DFT results

monoclinic HfO2 in P21/c, Ca on Hf's site next to F on O's site
functional: DFT-HSE06
remark: the host may rearrange around Ca_Hf(0)
binding energy of the complex (neutral pair from neutral constituents, energy cost of separating the pair): 4.79 eV